monoclinic ZrO2(010) between TiN(001) electrodes with 5.5 more O per nm², Cl on O's site (2.1 Å into the monoclinic ZrO2(010) from the electrode's outer plane; nearest its centre are Cl at 0.0 Å, Ti at 2.4 Å and Zr at 2.5 Å) in a stack; PBEsol on r2SCAN geometries (remark: atoms' shifts narrowly missed their lab check; one small model of the interface); initial-state O 1s core-level shift (CLS) in binding energy due to the defect for a single atom at 2.9 Å from its centre (lower in value of 2 inequivalent sites there) -0.10 eV; defect-induced O 1s BE shift without final-state effects (one atom 2.9 Å from the defect center, higher signed value of the 2 site types there) 0.11 eV; defect-induced initial-state N 1s core-level shift for one atom 2.9 Å from the defect center -0.02 eV; initial-state O 1s core-level shift (CLS) in binding energy due to the defect for a single atom at 3.0 Å from its centre (lower in value of 2 inequivalent sites there) -0.07 eV; defect-induced O 1s BE shift without final-state effects (one atom 3.0 Å from the defect center, higher signed value of the 2 site types there) 0.07 eV; defect-induced initial-state N 1s core-level shift for one atom 3.1 Å from the defect center 0.08 eV
amorphous HfO2 between TiN(001) electrodes with 5.2 more O per nm², Al on N's site (0.7 Å outside the electrode's outer plane; nearest its centre are Al at 0.0 Å, O at 1.7 Å and O at 1.8 Å) in a stack; PBEsol on r2SCAN geometries (remark: atoms' shifts narrowly missed their lab check; one small model of the interface; the stack has a lower, rebuilt form; includes a wider rearrangement of the stack; atoms move off their sites); defect-induced initial-state O 1s core-level shift for one atom 1.7 Å from the defect center -0.19 eV; defect-induced initial-state O 1s core-level shift for one atom 1.8 Å from the defect center 0.49 eV; defect-induced initial-state O 1s core-level shift for one atom 1.9 Å from the defect center 0.24 eV; defect-induced initial-state N 1s core-level shift for one atom 2.2 Å from the defect center -0.05 eV; defect-induced initial-state Ti 2p core-level shift for one atom 2.6 Å from the defect center -0.39 eV; defect-induced initial-state N 1s core-level shift for one atom 2.7 Å from the defect center -0.20 eV
SiO2/Si(001) stack (structure 2), interstitial H (charge -1; 3.8 Å into the amorphous SiO2 from the interface; nearest its centre are H at 0.0 Å, Si at 1.5 Å and O at 2.2 Å) in a stack; PBEsol on HSE06 geometries (remark: atoms' shifts narrowly missed their lab check; one small model of the interface); defect-induced O 1s BE shift without final-state effects (one atom 3.6 Å from the defect center, higher signed value of the 2 site types there) -0.45 eV; defect-induced initial-state Si 2p core-level shift for one atom 3.6 Å from the defect center -0.48 eV; defect-induced initial-state O 1s core-level shift for one atom 3.7 Å from the defect center -0.87 eV; defect-induced initial-state Si 2p core-level shift for one atom 3.9 Å from the defect center -0.47 eV
a-HfO2/a-In3GaZn2O8 stack, N on O's site with added H (charge +2; 1.6 Å into the amorphous In3GaZn2O8 from the interface; nearest its centre are H at 0.5 Å, N at 0.5 Å and O at 1.7 Å) in a stack; PBEsol on HSE06 geometries (remark: atoms' shifts narrowly missed their lab check; one small model of the interface; includes a wider rearrangement of the stack; a lower structure may be missing); defect-induced initial-state O 1s core-level shift for one atom 1.7 Å from the defect center 1.75 eV; defect-induced initial-state Zn 2p core-level shift for one atom 2.2 Å from the defect center 0.18 eV; defect-induced initial-state In 3d core-level shift for one atom 2.3 Å from the defect center 0.29 eV; defect-induced initial-state O 1s core-level shift for one atom 2.6 Å from the defect center 0.03 eV; defect-induced initial-state In 3d core-level shift for one atom 2.6 Å from the defect center 0.47 eV; defect-induced initial-state O 1s core-level shift for one atom 2.9 Å from the defect center 0.35 eV
SiO2 on Si0.75Ge0.25(001) strained to Si, O vacancy (charge 0; 2.7 Å into the amorphous SiO2 from the interface; nearest its centre are Si at 1.2 Å, Si at 1.5 Å and O at 2.1 Å) in a stack; PBEsol on HSE06 geometries (remark: atoms' shifts narrowly missed their lab check; one small model of the interface; the alloy is an ordered stand-in); initial-state O 1s core-level shift (CLS) in binding energy due to the defect for a single atom at 3.8 Å from its centre (lower in value of 2 inequivalent sites there) -0.05 eV; defect-induced O 1s BE shift without final-state effects (one atom 3.8 Å from the defect center, higher signed value of the 2 site types there) 0.04 eV; defect-induced initial-state Si 2p binding-energy shift averaged over 3 atoms 3.9 Å from the defect center 0.02 eV
simulation model 2 of a non-crystalline SiO2 layer over non-crystalline InGaZnO4, O vacancy with added H (charge +1; 2.8 Å into the amorphous SiO2 from the interface; nearest its centre are H at 0.0 Å, Si at 1.5 Å and O at 2.5 Å) in a stack; PBEsol on HSE06 geometries (remark: atoms' shifts narrowly missed their lab check; one small model of the interface; atoms move off their sites); initial-state O 1s core-level shift (CLS) in binding energy due to the defect for a single atom at 3.6 Å from its centre (lower in value of 2 inequivalent sites there) 0.38 eV; defect-induced O 1s BE shift without final-state effects (one atom 3.6 Å from the defect center, higher signed value of the 2 site types there) 0.50 eV; defect-induced initial-state In 3d core-level shift for one atom 3.7 Å from the defect center 0.83 eV; defect-induced initial-state Si 2p core-level shift for one atom 3.8 Å from the defect center 0.39 eV
HfO2 on Si(001), Si dangling bond (backed by three Si) with Sb in place of the Si (charge 0; 0.3 Å into the Si from the interface; nearest its centre are Sb at 0.0 Å, Si at 2.5 Å and Si at 2.6 Å) in a stack; PBEsol on HSE06 geometries (remark: atoms' shifts narrowly missed their lab check; one small model of the interface); defect-induced initial-state O 1s core-level shift for one atom 4.0 Å from the defect center -0.03 eV; defect-induced initial-state O 1s binding-energy shift averaged over 2 atoms 4.1 Å from the defect center -0.01 eV
a-Al2O3/a-InGaZn4O7 stack, Al on Zn's site with added H (charge +2; 2.2 Å into the amorphous InGaZn4O7 from the interface; nearest its centre are O at 1.6 Å, Zn at 2.1 Å and Al at 2.3 Å) in a stack; PBEsol on HSE06 geometries (remark: atoms' shifts narrowly missed their lab check; one small model of the interface; includes a wider rearrangement of the stack); defect-induced initial-state O 1s core-level shift for one atom 2.8 Å from the defect center 0.55 eV; initial-state Zn 2p core-level shift (CLS) in binding energy due to the defect for a single atom at 3.4 Å from its centre (lower in value of 2 inequivalent sites there) 0.41 eV; defect-induced Zn 2p BE shift without final-state effects (one atom 3.4 Å from the defect center, higher signed value of the 2 site types there) 0.86 eV; defect-induced initial-state O 1s core-level shift for one atom 3.7 Å from the defect center 0.55 eV; defect-induced initial-state O 1s core-level shift for one atom 3.8 Å from the defect center 0.58 eV; defect-induced initial-state O 1s core-level shift for one atom 4.2 Å from the defect center 0.21 eV
(001)-oriented monoclinic HfO2 on amorphous SiO2, interstitial H (charge +1; 1.5 Å into the amorphous SiO2 from the interface; nearest its centre are H at 0.0 Å, O at 1.0 Å and O at 2.1 Å) in a stack; PBEsol on HSE06 geometries (remark: atoms' shifts narrowly missed their lab check; one small model of the interface); defect-induced initial-state O 1s core-level shift for one atom 1.0 Å from the defect center 1.80 eV; defect-induced initial-state O 1s core-level shift for one atom 2.1 Å from the defect center 0.48 eV; defect-induced initial-state Si 2p core-level shift for one atom 2.3 Å from the defect center 1.24 eV; defect-induced initial-state Hf 4f core-level shift for one atom 2.8 Å from the defect center 0.78 eV; defect-induced initial-state O 1s core-level shift for one atom 3.0 Å from the defect center 0.38 eV; defect-induced initial-state O 1s core-level shift for one atom 3.1 Å from the defect center 0.39 eV
a-Al2O3/a-SiO2 stack, O vacancy (charge -2; 4.4 Å into the amorphous Al2O3 from the interface; nearest its centre are Al at 1.5 Å, Al at 1.6 Å and Al at 1.7 Å) in a stack; PBEsol on HSE06 geometries (remark: atoms' shifts narrowly missed their lab check; one small model of the interface; includes a wider rearrangement of the stack); defect-induced initial-state O 1s core-level shift for one atom 2.9 Å from the defect center -0.25 eV; defect-induced initial-state Al 2p core-level shift for one atom 3.0 Å from the defect center -0.82 eV; initial-state O 1s binding-energy shift caused by the defect (mean over 2 atoms 3.1 Å from the defect's centre, the 3rd highest in value of 3 sorts there) -0.91 eV; initial-state O 1s core-level shift (CLS) in binding energy due to the defect for a single atom at 3.1 Å from its centre (2nd highest in value of 3 inequivalent sites there) -0.67 eV; initial-state O 1s BE shift due to the defect for the atom with the highest of 3 distinct values 3.1 Å from its center 0.26 eV; defect-induced initial-state Al 2p core-level shift for one atom 3.3 Å from the defect center -1.32 eV
a-ZrO2/a-Al2O3 stack, O vacancy (charge 0; 3.1 Å into the amorphous ZrO2 from the interface; nearest its centre are Zr at 2.4 Å, O at 2.5 Å and Zr at 2.5 Å) in a stack; PBEsol on HSE06 geometries (remark: atoms' shifts narrowly missed their lab check; one small model of the interface; includes a wider rearrangement of the stack); initial-state O 1s core-level shift (CLS) in binding energy due to the defect for a single atom at 3.6 Å from its centre (lower in value of 2 inequivalent sites there) -0.10 eV; defect-induced O 1s BE shift without final-state effects (one atom 3.6 Å from the defect center, higher signed value of the 2 site types there) -0.02 eV; defect-induced initial-state Al 2p core-level shift for one atom 3.7 Å from the defect center -0.13 eV; defect-induced initial-state O 1s core-level shift for one atom 3.7 Å from the defect center -0.07 eV; defect-induced initial-state O 1s core-level shift for one atom 3.8 Å from the defect center -0.07 eV
o-phase Hf0.5Zr0.5O2(100) on an amorphous SiO2 layer, interstitial H (charge -1; 1.1 Å into the orthorhombic Hf0.5Zr0.5O2 from the interface; nearest its centre are H at 0.0 Å, Zr at 2.0 Å and Hf at 2.0 Å) in a stack; PBEsol on HSE06 geometries (remark: atoms' shifts narrowly missed their lab check; one small model of the interface; the alloy is an ordered stand-in); defect-induced O 1s BE shift without final-state effects (one atom 2.5 Å from the defect center, higher signed value of the 2 site types there) -0.04 eV; defect-induced initial-state O 1s core-level shift for one atom 2.6 Å from the defect center -0.17 eV; defect-induced initial-state Zr 3d core-level shift for one atom 2.7 Å from the defect center -0.22 eV; defect-induced initial-state O 1s core-level shift for one atom 2.8 Å from the defect center -0.27 eV; defect-induced initial-state O 1s core-level shift for one atom 2.9 Å from the defect center -0.19 eV; defect-induced initial-state Hf 4f core-level shift for one atom 3.0 Å from the defect center -0.19 eV